First-principles data

r2SCAN+rVV10 predicts that monoclinic NbTe2 (40-1) [C2/m] (top layer Te, then Te, Te, Nb and Nb) has a surface energy of 0.42 J/m2.

DFT (r2SCAN) predicts that Zr3AuIn2 (100) [P4/mmm] (top layer half a plane of AuIn2, then 3 Zr) has a surface energy of 1.65 J/m2.

DFT (r2SCAN) gives the (01-12) surface of Ba3V2O8 [R-3m] (ending in O over Ba) a surface energy of 0.72 J/m2.

DFT (r2SCAN) predicts that Ba2SrIn2O6 (001) [I4/mmm] (top layer O, then Ba) has a surface energy of 0.66 J/m2.

r2SCAN+rVV10 gives the (100) surface of Ba2GaBiP [P21/m] (ending in P over Ba) a surface energy of 0.40 J/m2.

DFT (r2SCAN) predicts that CoGaAl2 (001) [Cmcm] (top layer Al, then CoGa) has a surface energy of 1.65 J/m2.

DFT (r2SCAN) gives Nb4V2Si5 (011) [Ibam] (top layer NbVSi, then Nb) a surface energy of 2.41 J/m2.

DFT (r2SCAN) predicts that Ti2VAl3 (110) [Cmmm] (top layer half a plane of V, then Al) has a surface energy of 2.07 J/m2.

DFT (r2SCAN) gives Nb2Pd3S8 (010) [Pbam] (top layer S, then Pd and S) a surface energy of 0.26 J/m2.

r2SCAN+rVV10 gives Y3SiTe2 (010) [Immm] (top layer Y3SiTe2, then Y3SiTe2) a surface energy of 0.70 J/m2.

DFT (r2SCAN) gives GdNi4B (10-11) [P6/mmm] (top layer half a plane of Gd, then Ni) a surface energy of 2.09 J/m2.

r2SCAN+rVV10 gives the (201) surface of As2Se3 [Pnma] (ending in Se over As3Se3) a surface energy of 0.24 J/m2.

r2SCAN+rVV10 predicts that HgAs2 (10-1) [C2/m] (top layer half a plane of Hg, then As) has a surface energy of 0.50 J/m2.

DFT (r2SCAN) gives MnP-type PtGe (001) (top layer Ge, then Pt) a surface energy of 1.10 J/m2.

DFT (r2SCAN) gives Ag2TeS3 (010) [Cc] (top layer S, then Ag) a surface energy of 0.28 J/m2.

r2SCAN+rVV10 predicts that Ba2PdAs2 (100) [C2/m] (top layer Ba, then As) has a surface energy of 0.87 J/m2.